DFT (PBE) predicts that ZnTe (P6422) has a calculated lowest direct band-gap energy E_dir of 0.528 eV. Measurements on ZnTe (F-43m) find a band gap of 2.2 eV (approximate).

GW (G0W0@PBE) predicts that KNaO (F-43m, cubic) has a calculated E_g of 3.06 eV.